Within LAK, CsAuC₂N₂ (space group R3̄) is found to have an electron effective mass of 0.72 m0.
Al2PAs (space group R3m) was studied in DFT (PBE), where its electron effective mass equals 0.32 m0.
Within PBE+D4, Mg₄As₂O₉ (space group P3̄c1) ((0001)-plane biaxial strain: -3.6%) is found to have an electron effective mass of 0.41 m0.
La₂GaAlO₆ (space group C2/m) ((001)-plane biaxial strain: +0.5%) was studied in DFT (LDA), where its electron effective mass equals 0.67 m0.
Within vdW-DF-C09, a sheet of In2SbBr is found to have an electron effective mass of 0.36 m0.
KLuS₂ (space group R3̄m) was studied in rSCAN, where its electron effective mass equals 0.52 m0.
Within DFT (PBEsol), YSc2InN4 (space group I4/mmm) (-2.4% uniaxial strain along [110], other dimensions held) is found to have an electron effective mass of 0.30 m0.
TiO2 (space group P3221) (-2.4% biaxial strain in the (11-20) plane) was studied in GFN1-xTB (tight binding), where its electron effective mass equals 2.14 m0. When unstrained TiO2 (anatase, I41/amd) is measured, the electron mass is 1 m_e (single crystal).
Mg₂GeO₄ (space group P3̄m1) (under uniaxial strain of -1.6% in the [112̄0] direction) was studied in DFT (r2SCAN), where its electron effective mass equals 0.40 m0.
Within WC, rock-salt BaS (space group Fm3̄m) ((001)-plane biaxial strain: +1%) (remark: doubtful) is found to have an electron effective mass of 0.40 m0.
Within DFT (PBE), SrPbTiSnO6 (space group R3m) is found to have an electron effective mass of 0.83 m0.
Within DFT (PBE), CaPbZrTiO₆ (space group Pm) (remark: doubtful) is found to have an electron effective mass of 0.96 m0.
Within DFT (PBEsol), Pb₂HfTiO₆ (space group I4mm) (remark: doubtful) is found to have an electron effective mass of 0.86 m0.
Hf₃Si₃N₈ (space group R3) (+2.25% axial strain along [0001] at fixed cross-section) was studied in DFT (PBE) (remark: doubtful), where its electron effective mass equals 0.90 m0.
rutile ZnF₂ was studied in DFT (LDA), where its electron effective mass equals 0.42 m0.
Li2CdNb2O7 (space group I4/mmm) was studied in WC, where its electron effective mass equals 0.42 m0.
ScGe₂SbSe₅ (space group P3m1) was studied in GLLB-SC (remark: doubtful), where its electron effective mass equals 0.59 m0.
AlB₂N₃ (space group R32) (at 2 gigapascals) was studied in rVV10 (remark: doubtful), where its electron effective mass equals 0.68 m0.
Within PBE+D3, 3C-SiC (space group F4̄3m) ((111)-plane biaxial strain: -1.5%) is found to have an electron effective mass of 0.29 m0. Measurements on unstrained SiC (zincblende, F-43m) find an electron mass of 0.31 m_e.
HfZrTi₂O₈ (space group Pm) was studied in DFT (PBEsol) (remark: doubtful), where its electron effective mass equals 2.80 m0.
Within DFT (r2SCAN), PbZnTe₂ (space group P3m1) is found to have an electron effective mass of 0.72 m0.
InAlSb2 (space group P3m1) (-1% biaxial strain in the (0001) plane) was studied in WC, where its electron effective mass equals 0.04 m0.
LaYO₃ (space group Cm) was studied in DFT (LDA), where its electron effective mass equals 1.08 m0.
Within DFT (PBE), chalcopyrite CuAlS2 (space group I-42d) (on the lattice of CuGaS2) is found to have an electron effective mass of 0.21 m0. In the lab, unstrained CuAlS2 (I-42d) shows an electron mass of 0.12 m_e (single crystal, exciton reflectivity analysis).